Simulation summary

DFT-r2SCAN predicts that Cu-site Zn at the symmetric tilt grain boundary with (101) boundary plane and [010] tilt axis in θ-CuAl2 (X_Cu substitutional at the GB, distance to GB plane 2.0 Å, one X atom per 0.92 nm²) (remark: not checked against measurements; a lower structure of the clean boundary exists) has an E_seg vs. substitutional solute in bulk CuAl2 (E_seg < 0: segregation favored) of 0.04 eV.